Simulation summary

According to PBEsol, the band of the Si-O stretch of OH bonded to Hf and Si (one mode per cell) at the reacting site before the step O-HfCl(OH)2* + H2O → O-Hf(OH)3* + HCl (earlier: HfCl4 binds at O-H and loses Cl as HCl, then H2O replaces the grafted group's Cl with OH, releasing HCl (twice)) on hydroxylated (101) face of α-cristobalite SiO2 with 4.9 OH nm⁻² present as single silanols (1.6 nm² cell) (remark: not checked against measurements; rough, from few k-points) has an IR band intensity per simulation cell (sum over both field directions parallel to the surface) of 170 km/mol.

According to DD-PBE0 on HSE06 geometries, Co on La's site in hexagonal La2O3 (P-3m1) (charge -2, spin 1, about C1 symmetry, nucleus: La with 7 O at 2.33 to 2.99 Å, 3.43 Å from the atom with the most spin, mean of 2 alike) (remark: hardly checked against measurements for such a metal; the isotropic part lacks core polarization) has an A_iso(¹³⁹La) of -2.84 MHz and an anisotropic ¹³⁹La hyperfine coupling constant b (A∥ = a + 2b) of -0.30 MHz.